First-principles data

ZnMg3Se4 (space group R-3m) / DFT (r2SCAN) / m_h* (harmonic average over directions): 0.610 mₑ
Nb3Ta3Zr2O12 (space group P1) / DFT (r2SCAN) / average nearest-neighbor distance around Ta (CN = 5): 2.124 Å